| Compound | Space group | Case | Method | Remark | Result |
|---|---|---|---|---|---|
| Cu7Nb6 | R-3m | - | PET-MAD-S 1.6 (machine-learned potential) | - | lowest ω_opt(Γ) (< 0 if imaginary) 83.75 cm^-1 |
| Cd3GaInO6 | R3m | N on the O site (site 5 of 6), with 16.7% nitrogen | PBE0 | doubtful: differences from other cells or methods may come from unequal k-meshes, smearings or other settings | maximum local spin moment 0.703 μB |
| monoclinic LaO4Ta | P2_1/c | C on the O site (site 4 of 4), 1 of 16 replaced | HSE06 | - | unit-cell edge length a 7.780 Å; unit-cell parameter b 5.597 Å; c-axis length 7.804 Å; doped-site bond distance d_avg, averaged over the 2 nearest neighbours 2.160 Å; volumetric strain based on volume per atom 1.976 % |
| BiSb3SeTe5 | Cm | sheet, 2 layers | rev-vdW-DF2 | - | electron effective mass m* 0.09 m_e |
| Ir2Mo | - | (001)-oriented film, approximately 11 Å in thickness, {0001}-oriented in the parent hexagonal frame, cobalt in place of the outermost iridium | PBEsol | - | workfunction 4.6 eV |
| GeNi14V | P4/mmm | - | PBEsol | - | density of states N(E) averaged over approximately E_F ± 0.4 eV 1.419 states/eV per atom; spin polarization around the Fermi energy -29.62 %; maximum local spin moment 0.549 μB |
| ordered Ti2CS0.5Se0.5 | P-6m2 | F on the S site, 1 of 4 replaced | r²SCAN+SOC | - | density of states N(E) averaged over approximately E_F ± 0.4 eV 0.379 states/eV per atom |
| Fe3MnSe4 | P-42m | P on the Se site, 1 of 16 replaced | r²SCAN | doubtful: the cells may be in different spin or electronic states, so their differences needn't come from the stated change | density of states N(E) averaged over approximately E_F ± 0.4 eV 0.507 states/eV per atom; spin polarization around the Fermi energy -23.49 %; total magnetic moment per cell 0.605 μB |
| BiCo3La3 | P6_3/m | - | HISS | doubtful | net magnetic moment μ 0.5 μB/atom |
| BaGeOsO6 | P312 | (11-20) surface, 10.3 Å film | HSE06 | - | theoretical minimum direct band gap 2.001 eV |
| AgGe2In3Y3 | P31m | neutral interstitial Ag, 27-atom simulation cell, with respect to the elemental phases | r²SCAN+rVV10 | - | defect formation energy 3.0 eV |
| BaCr2O8Tl2 | R-3m | neutral interstitial O, supercell size: 26 atoms | r²SCAN | - | total magnetic moment per cell 2 μB; maximum local spin moment 1.528 μB |
| F5Mo | C2/c | neutral F vacancy defect (site 2 of 3), supercell size: 36 atoms | r²SCAN+rVV10 | - | average nearest-neighbor outward relaxation at the defect site 0.339 Å; largest atomic shift in the host crystal 0.629 Å |
| Nb2V3W3 | Cmmm | - | MACE-MPA-0 (machine-learned potential) | - | polycrystalline transverse sound velocity 2.499 km/s; Debye temperature from elastic constants 334.3 K |
| Ge6S3SeTe2 | Pm | neutral S vacancy defect (site 3 of 3), supercell size: 24 atoms | HSEsol | - | theoretical largest gap near E_F 0.438 eV; theoretical occupied-unoccupied gap 0.438 eV |
| IrPtSn4 | P4/mmm | (101) surface plane, 7.4 Å thick | PBEsol | - | workfunction 4.2 eV |
| MoRh2 | P2_1/m | - | r²SCAN+SOC | - | density of states N(E) averaged over approximately E_F ± 0.4 eV 0.752 states/eV per atom |
| Al2Au3NiZr2 | P3m1 | neutral C interstitial, 32-atom simulation cell, with respect to the elemental phases | r²SCAN | - | defect formation energy 0.6 eV |
| Ge3PdSr | I4mm | Au on the Pd site, 1 of 5 replaced | HSE06 | - | ΔE_sub 1.0 eV |
| layered hexagonal MgMoN2 | - | Sc on the Mg site, with 12.5% scandium | HSE06 | doubtful: a hybrid seldom loses a moment, so this one has probably kept a false state from its start | theoretical largest gap near E_F 0.973 eV; theoretical occupied-unoccupied gap 0.000 eV; total magnetic moment per cell 0.110 μB; maximum local spin moment 0.011 μB |
| BaOSnSr2 | P4/mmm | - | r²SCAN | - | average volume per atom 29 Å^3/atom |
| BrF3PdRb2 | Amm2 | neutral Pd vacancy defect, supercell size: 28 atoms | MS1 | - | total magnetic moment per cell 2.001 μB; maximum local spin moment 0.510 μB |
| Al2Cu2Zn | P2/c | Ga on the Zn site, 1 of 6 replaced | SOGGA | doubtful: it includes the strain energy of another functional's geometry | ΔE_sub -0.2 eV |
| Lu2NbVO8 | C2 | - | CHGNet 0.3.0+D3(BJ) (machine-learned potential) | - | average volume per atom 12 Å^3/atom |
| Ga2TiZr2 | P4/mbm | - | PBEsol | - | density of states N(E) averaged over approximately E_F ± 0.4 eV 1.031 states/eV per atom; spin polarization around the Fermi energy 0.69 %; Voigt–Reuss–Hill shear modulus 77.60 GPa; Young's modulus E in the Hill approximation 192.4 GPa; elastic stiffness constant C11 215.9 GPa; elastic stiffness constant C12 71.52 GPa |
| MgCr2Te4 | I41/amd | Co substituting for Cr, 1 in 8 | B3PW91 | - | theoretical largest gap near E_F 0.925 eV; theoretical occupied-unoccupied gap 0.925 eV; total magnetic moment per cell 21 μB; maximum local spin moment 3.262 μB |
| Ba2TiO4 | P21/c | - | r²SCAN | - | theoretical largest gap near E_F 4.779 eV; theoretical occupied-unoccupied gap 4.779 eV |
| Ir7Ta | Fm-3m | neutral antisite Ta on the Ir sublattice (next to 12 Ir), supercell size: 32 atoms | PBEsol | - | density of states N(E) averaged over approximately E_F ± 0.4 eV 0.743 states/eV per atom |
| In2BiTe | Cmcm | (001) surface, 15.3 Å film | LDA | - | workfunction 4.6 eV |
| ordered Zr0.5Ti1.5WSi2 | Amm2 | - | r²SCAN | - | theoretical bandgap energy 0.0 eV |
| Ge2Rh5Si | Pbam | (100) surface plane, 13.4 Å thick | r²SCAN | - | γ_surf 1.7 J/m² |
| As2Li4Sr | R-3m | (11-20) surface plane, 4.4 Å thick | PBEsol | - | ionization energy 3.0 eV |